Crystal  Symmetry  expt.  Theory  Remark  Formation enthalpy [eV atom⁻¹]
Pb4S2SeTe  C2/m  -  DFT-PBEsol  -  -0.49
NSc3  R-3c  -  DFT-HSE06  doubtful: it includes the strain energy of another functional's geometry  -0.91
Cu3Mg2Sb  R-3m  -  MACE-MPA-0 (machine-learned potential)  -  -0.09
RhPt2Mg3  P4/mmm  -  MS-B86bl  -  -0.71
Cd2Pb2STe3  P3m1  -  vdW-DF3-opt1  -  -0.33
AuRbS2  Pmmm  -  TPSS  -  -0.53
ordered InTe0.5S2.5  P1  -  PET-OMAD-S (machine-learned potential)  -  -0.27
N3Sc2Zr  I4/mmm  -  vdW-DF-C09  doubtful: it includes the strain energy of another functional's geometry  -2.44
Bi2Te3  Pnma  Bi2Te3 (R-3m): formation enthalpy -77.4 kJ/mol, or -0.16 eV/atom (298 K)  PET-OMAD-S+D3(BJ) (machine-learned potential)  -  -0.18
NbS4W  C2/m  -  DFT-r2SCAN  doubtful: it includes the strain energy of another functional's geometry  -0.90
YGa4AlN6  P3m1  -  SevenNet-l3i5 (machine-learned potential)  -  -0.72
B2Na2O6Zr  R-3m  -  DFT-PBEsol  -  -2.64